Hf$_{2}$Al (space group I4/mcm); WC; DOS near E$_{F}$ (about ±0.4 eV) 1.123 states/eV per atom
Co$_{4}$NiPtGa$_{6}$ (space group I4/mmm), at 15 GPa; r2SCAN+SOC; DOS near E$_{F}$ (about ±0.4 eV) 0.342 states/eV per atom